With PBE, we obtain for As2 Ca2 Fe1 Pt1 [Pmc2_1] a formation energy of -0.74 eV/atom.
With SevenNet-0 (machine-learned potential), we obtain for Sn3Se2Te [P-3m1] (-0.75% biaxial strain in the (0001) plane) a lowest optical phonon at the zone centre (negative if imaginary) of -48.34 cm⁻¹.
Calculations on Ag1 Al1 O1 Se1 [Pmm2] (1 GPa) with PBE+D3(BJ) yield a volume of 22.8 Å³/atom.
With r²SCAN+rVV10, we obtain for Hf2NbN3 [P-3m1] (+3% uniaxial strain along [0001]) a computed band gap of 0.00 eV.
With AM05, we obtain for hafnium disilicide [Fddd] a density of states within about 0.2 eV of the Fermi level of 0.300 states/eV per atom, a shear modulus (Hill average) of 113.9 GPa, a Young's modulus (Hill average) of 273.3 GPa, a Poisson's ratio (Hill average) of 0.200, a longitudinal speed of sound in a polycrystal of 6.045 km/s and a transverse speed of sound in a polycrystal of 3.701 km/s.
With revPBE, we obtain for Cd3 Mg1 Te4 [P3m1] a bulk modulus of 29 GPa.
With GFN1-xTB (tight binding), we obtain for fluorite-type nickel disilicide a lowest optical phonon at the zone centre (negative if imaginary) of 175.1 cm⁻¹.
Calculations on Ca2ZrSnO6 [P4/mmm] with HSE06@PBE yield a computed smallest direct gap of 4.675 eV.
With r²SCAN+D3(BJ), we obtain for zinc silicon nitride [P3m1] a hole mass (harmonic mean over directions) of 0.749 m_e.
Calculations on WTiCSi [R3m] with PBE yield a volume of 13.2 Å³/atom.
Calculations on As1 Na1 Se1 Te1 [P3m1] with mBJ (remark: doubtful) yield a hole mass (harmonic mean over directions) of 0.213 m_e.
With rSCAN, we obtain for a free-standing 2D crystal of tin(II) oxide (remark: doubtful: it relaxed to a cell whose proportions differ from the given one's by over 8%) a hole mass (harmonic mean over directions) of 1.092 m_e.
With PET-OMAD-S (machine-learned potential), we obtain for C1 N3 Zr4 [Cmmm] (+2% uniaxial strain parallel to [001]) a volume of 12.1 Å³/atom.
Calculations on Ge7 Sn1 [P3m1] (-1.5% biaxial strain parallel to (0001)) with PBE yield a lattice constant a of 4.092 Å, a lattice constant c of 13.68 Å, a density of 5.248 g/cm³, a mean distance to the nearest neighbour of 2.503 Å, a shortest distance from Sn to its first shell of neighbours of 2.588 Å and a longest distance from Sn to its first shell of neighbours of 2.686 Å.
Calculations on Ga1 Ni1 Pt1 Re1 [F-43m] (same cell size and shape as MnPtNiGa) with PBE yield a mean distance to the nearest neighbour of 2.616 Å and a mean distance from the Re site to its 8 nearest neighbours of 2.616 Å.
Calculations on GeSnN2 [R-3m] with PBE yield a lowest optical phonon at the zone centre (negative if imaginary) of -153.6 cm⁻¹.